First-principles data

Crystal	Symmetry	Method	Elastic constant C33 [GPa]	Elastic constant C44 [GPa]	Poisson's ratio (Hill average)	Longitudinal speed of sound in a polycrystal [km/s]	Transverse speed of sound in a polycrystal [km/s]	Elastic Debye temperature [K]
Cl₆CsHgIn	P312, #149	GGA-PBEsol	16.52	5.84	0.358	2.487	1.171	121.5